trigonal HfMoSe₂Te₂ (P3m1) by r2SCAN+rVV10 -> ΔH_f -0.7 eV per atom
TiAlO3 (R-3) by DFT (r2SCAN) -> ΔH_f -3.2 eV per atom